1. reaction in which AlF inserts into the bond between H<sub>3</sub>Si and SiH<sub>2</sub>OH: OrbMol (a learned potential, on PBE0 structures) reaction energy E<sub>rxn</sub> -36.70 kJ/mol, singlet–triplet separation of the inserting reagent 70.23 kJ/mol